Computed values

(101) face of alpha-cristobalite SiO2 carrying 4.9 hydroxyls per square nanometre as single silanols, C atom (in C3H9O4Si; bonded to 3 H and C) of the adsorbed product of the step O-SiHMe(OEt)* + O3 → O-SiH(OEt)(OOOMe)* (earlier: SiHMe(OEt)2 binds at O-H and loses OEt as EtOH), coverage = 0.61/nm2 | r²SCAN ΔSCF on r²SCAN+rVV10 geometries (remark: its lab check passed, but had no case like this; the product may have lower forms) | core-level C 1s binding energy (from the vacuum level of the adsorbate-free surface, calibrated to one measured line): 290.48 eV
a-HfO2/a-Al2O3 interface with a nearby oxygen vacancy, 3-coordinated site (all Al) in amorphous Al2O3, 3.0 Å away from interface 1 | TASK (remark: one site in one model; shallow levels aren't counted; a lower structure may be missing) | stable charge with the Fermi level at the VBM of amorphous HfO2: 2 e | stable charge with the Fermi level at the CBM of amorphous HfO2: 0.00 e
isolated Cl atom on free-standing graphene containing a 21.8° tilt GB composed of five- and seven-membered rings | r²SCAN+rVV10 (remark: bonds of the sheet break open; a lower site may be missing; the atom probably desorbs more easily than it passes) | zero-point correction to the barrier to pass through the sheet from where it lands: 0.05 eV
rutile SnO2 in P4_2/mnm, technetium substitutional on tin, most stable configuration of each charge state | r²SCAN (remark: the supercell may bias an open shell's anisotropy; not checked against measurements) | lowest principal value of the elastic dipole (positive if it expands the crystal) (charge +2, Fermi level at the valence band top): -10.3 eV | middle principal value of the elastic dipole (positive if it expands the crystal) (charge +2, Fermi level at the valence band top): -5.0 eV | highest principal value of the elastic dipole (positive if it expands the crystal) (charge +2, Fermi level at the valence band top): -3.7 eV
gaseous MnOF, name: fluorooxomanganese | binary-encounter-Bethe (BEB) theory on G0W0 levels//ωB97X-D3(BJ) (remark: not checked against measurements; spin-contaminated) | peak total electron-impact ionization cross section: 6.39 Å² | electron energy at the peak of the ionization cross section: 108 eV
unmodified aluminum (111), ordered monolayer of the carboxylic acid C9H18O2 (R-COOH → RCOO* + ½ H2, R = octyl), packing density 4.15 molecules/nm², 2 per supercell | r²SCAN+rVV10 on rev-vdW-DF2 geometries (remark: this kind of calculation missed its lab check; such changes were mostly too negative; a thicker slab binds a little more weakly) | change in work function on coating: -1.79 eV
bixbyite In2O3, magnesium substitutional on indium complexed with an interstitial fluorine atom, charge -1, spin 1/2, on the In site with 6 O at a mean 2.18 Å, about C1 symmetry, nucleus: In with 6 O at 2.15 to 2.28 Å and 1 F at 2.16 Å, 2.18 Å from the atom with the most spin | PBEsol on HSE06 geometries (remark: a lower, rearranged state exists) | quadrupole coupling eQVzz/h of ¹¹⁵In: -104 MHz | net spin on the atom (in its Voronoi cell): -0.004 electrons
α-quartz GeO2 in P3121, B on Ge's site, net spin 2 μB at charge +1 and 1 μB at charge 0, in a metastable form at charge +1 | HISS + one-dimensional multiphonon theory with HSE06 coupling (remark: the same atoms are lower as another defect; from an extrapolated curve; near or past the s-wave limit, so it only shows fast capture; such values missed their lab check badly, and real capture can be far faster) | direct multiphonon capture cross-section at 300 K (hole capture at charge 0): 2.7e-15 cm²
4H-SiC in P6_3mc, magnesium substitutional on silicon complexed with a magnesium substitutional on silicon, 4H polytype, charge 0, spin 2, on the hexagonal site of Si and the quasi-cubic site of Si, about C1 symmetry, nucleus: Si with 4 C at 1.84 to 1.88 Å, 3.89 Å from the atom with the most spin | PBEsol on HSE06 geometries (remark: a state with opposed spins is lower; the ground state is unsure; the isotropic part lacks core polarization) | isotropic ²⁹Si hyperfine coupling a: 8.04 MHz | axial ²⁹Si hyperfine coupling b (A∥ = a + 2b): 0.18 MHz
the reaction NH3* → NH2* + H* on Rh(211) precovered with 1.7 acac per nm², 1.78 nm² cell, acac: acetylacetonate | harmonic transition-state theory on r²SCAN+rVV10//rev-vdW-DF2 (remark: the same calculation in rev-vdW-DF2 missed its lab check on clean surfaces' barriers; the slab's lower magnetic state isn't used) | log10 of the forward rate constant in s⁻¹ (200 °C): 2.7 | log10 of the forward rate constant in s⁻¹ (300 °C): 4.5 | log10 of the forward rate constant in s⁻¹ (400 °C): 5.8 | log10 of the backward rate constant in s⁻¹ (300 °C, per site at unit coverages): 1.6
subsurface N interstitial at the Si-terminated NbSi2(10-12) surface, most favorable subsurface site in the 2.15–4.3 Å depth range for the most weakly adsorbed atom at a coverage of 9.8 N atoms per nm² (10 per supercell), the rest left on the surface | rev-vdW-DF2 (remark: this method missed its lab check on pure metals; the layer reconstructs the surface, and other reconstructions may be lower) | energy relative to N on the surface: 0.82 eV
uncoated RuO2(110) substrate, ordered monolayer of the phosphonic acid C18H39O3P (R-PO(OH)2 → RPO3H* + H*, R = octadecyl, H* on a surface anion), packing density 2.55 molecules/nm², 1 per supercell | rev-vdW-DF2 (remark: r2SCAN+rVV10's magnetism here may be an artefact; without spin, though the layer may be magnetic) | number of gauche bonds in the tails: 0 per cell | mean number of bonds to the surface: 2 per molecule | mean bond length from the molecule's O to the surface's Ru: 2.08 Å